Simulation summary

Q: What does HSE06 hybrid DFT give for La on Zr's site next to N on O's site in monoclinic ZrO2 (P21/c) (charge +1, spin 1/2, on the O site with 3 Zr at a mean 2.09 Å, about C1 symmetry, nucleus: La with 6 O at 2.24 to 2.44 Å and 1 N at 2.94 Å, part of the defect, 2.94 Å from the atom with the most spin)?
A: The site spin magnetisation (Voronoi-cell integration) is 0.001 electrons.

Q: What does r²SCAN on HSE06 geometries give for a substitutional iridium impurity at the aluminum site in sapphire (Al$_{2}$O$_{3}$) (charge -3, spin 1/2, about C1 symmetry, nucleus: O with 3 Al at 1.80 to 1.87 Å and 1 Ir at 2.25 Å, 2.25 Å from the atom with the most spin) (remark: this charge is never the stable one; in a test radical the isotropic part was over 25% off the all-electron value)?
A: The isotropic ¹⁷O HFCC is -85.5 MHz and the electron–nuclear dipolar coupling constant T for ¹⁷O (A∥ = A$_{iso}$ + 2T) is -16.4 MHz.

Q: What does transition-state theory with Eckart tunneling on r²SCAN-D4//ωB97X-D3(BJ) give for the gas-phase proton-transfer reaction IrF$_{6}$ + PH$_{3}$ → Ir(PH$_{2}$)F$_{5}$ + HF (remark: the same calculation in ωB97M-V missed its lab check on rates; needs a change of spin, so may be far slower; a path in another spin may be far faster; strong spin-orbit coupling is left out)?
A: The log₁₀(k$_{∞}$/cm³ molecule⁻¹ s⁻¹) at 100 °C for the quartet pathway is -21.2, the log₁₀(k$_{∞}$/cm³ molecule⁻¹ s⁻¹) at 200 °C for the quartet pathway is -19.0, the log₁₀(k$_{∞}$/cm³ molecule⁻¹ s⁻¹) at 300 °C for the quartet pathway is -17.5 and the log₁₀(k$_{∞}$/cm³ molecule⁻¹ s⁻¹) at 400 °C for the quartet pathway is -16.4.

Q: What does PBEsol on HSE06 geometries give for a vacant oxygen site paired with a substitutional boron impurity at the magnesium site in MgO (Fm$\bar{3}$m) (charge +2, spin 1/2, about Cs symmetry, nucleus: O with 6 Mg at 2.07 to 2.15 Å, 3.69 Å from the atom with the most spin)?
A: The isotropic ¹⁷O HFCC is -19.7 MHz, the electron–nuclear dipolar coupling constant T for ¹⁷O (A∥ = A$_{iso}$ + 2T) is -2.70 MHz, the eQV_zz/h at the ¹⁷O nucleus is -0.56 MHz and the site spin magnetisation (Voronoi-cell integration) is 0.020 electrons.

Q: What does rev-vdW-DF2 give for an ordered monolayer of the aminosilane C10H17NSi (O-H* + R-SiMe2(NMe2) → O-SiMe2R* + HNMe2, R = phenyl) on hydroxylated rutile SnO2(110), with 4.7 terminal OH and 4.7 bridging OH per nm² (remark: this kind of calculation missed its lab check; sensitive to the slab's thickness)?
A: The grafting density σ with the lower energy per molecule (tested at 2.33 and 3.11) is 2.33 molecules/nm².

Q: What does PBEsol ΔSCF on r²SCAN+rVV10 geometries give for an O atom (bonded to H and O, and to Si of the surface) of intact adsorbed H2O2 on clean (0001) surface of β-Si$_{3}$N$_{4}$ (coverage = 0.67/nm2) (remark: not checked against measurements; the surface is metastable, as it has a lower form; at best metastable, as a reacted form is lower; less sure, as electrons probably drifted into a level that the hole pulls down)?
A: The O 1s core-level shift with respect to O bound to H and another O in gaseous H$_{2}$O$_{2}$ is 0.18 eV.

Task: estimate the HSE06//r²SCAN+rVV10 result for the (0001) surface of GaN, three quarters of its topmost gallium atoms capped by NH$_{2}$ and the remainder by NH$_{3}$, following adsorption of 5.7 HF per square nanometer (simulation cell with a 1.05 nm² cross-section parallel to the surface) (remark: the polar slab has an unscreened field).
Answer: vacuum level offset between the modified and unmodified surfaces (modified minus unmodified), referenced to the bulk-like region of the slab 0.43 eV

Task: estimate the optB88-vdW//rev-vdW-DF2 result for the reaction Co(Me-amd)2* → Co(CH3NC(CH2)NCH3)(Me-amd)* + H* on Si-terminated CoSi2(111) precovered with 6.1 I per nm² (1.49 nm² cell, Me-amd: N,N'-dimethylacetamidinate) (remark: the same calculation in rev-vdW-DF2 missed its lab check on clean surfaces' barriers; an adsorbed state may be short-lived; the surface itself rearranges; the search may have missed a lower arrangement of the layer).
Answer: forward activation barrier from the adsorbed reactant 2.10 eV

Q: What does r2SCAN meta-GGA give for polar orthorhombic (Pca21) HfO2 with La on 12.5% of the cation sites and compensating vacancies on 3.12% of the O sites, with the dopants clustered on neighbouring sites (stress-free, Hf28La4O62 cell, uniform polarization reversal with oxygen crossing the cation planes, through Pbcm) (remark: the same calculation in r2SCAN+rVV10 missed its lab check; the polar phase is strongly distorted; real films switch at far lower fields)?
A: The E$_{c}$ (intrinsic, max. path slope, forward) is 24.2 MV/cm and the backward-switching intrinsic E$_{c}$, from the steepest gradient of the energy–polarization path is 24.0 MV/cm.

Task: estimate the r2SCAN meta-GGA result for an O atom (bonded to 1 In and 2 Ga; 2.20 Å from the defect) at interstitial H (charge +1; as a hydroxyl; nearest metals In at 2.6 Å, In at 2.6 Å, In at 2.8 Å, Ga at 2.8 Å and Ga at 3.0 Å) in amorphous InGaO_x (In/Ga = 2/1) (remark: such values missed their lab check; a learned potential made the glass).
Answer: oxygen-17 quadrupolar coupling C_Q 5.11 MHz and quadrupole asymmetry parameter η 0.42

Q: What does HSE06 hybrid DFT give for an O vacancy near the interface of SiO2 on relaxed Si0.75Ge0.25(001) (3.1 Å into the amorphous SiO2 from interface 1, at a site bonded to 2 Si) (remark: one site in one model; one charge is only metastable; this method missed its lab check)?
A: The defect transition level (+1/0) above E$_{V}$ of Si$_{0.75}$Ge$_{0.25}$ is -2.41 eV, the distance below the Si$_{0.75}$Ge$_{0.25}$ CBM of the Fermi level at which charge states +1 and 0 have equal formation energy is 3.41 eV, the E$_{t}$ − E$_{v}$ (+1/0), a-SiO$_{2}$ is 1.71 eV and the trap depth below the conduction band of amorphous SiO$_{2}$, +1/0 transition is 5.76 eV.

Q: What does binary-encounter-Bethe (BEB) theory on G0W0 levels//ωB97X-D3(BJ) give for gaseous RhH(PF3)4 (name: hydridotetrakis(trifluorophosphine)rhodium) (remark: not checked against measurements)?
A: The Maxwellian electron-impact ionization rate coefficient at T$_{e}$ = 2 eV is 3.6e-16 m³/s, the Maxwellian electron-impact ionization rate coefficient at T$_{e}$ = 3 eV is 3.1e-15 m³/s, the Maxwellian electron-impact ionization rate coefficient at T$_{e}$ = 5 eV is 2.3e-14 m³/s and the Maxwellian electron-impact ionization rate coefficient at T$_{e}$ = 10 eV is 1.4e-13 m³/s.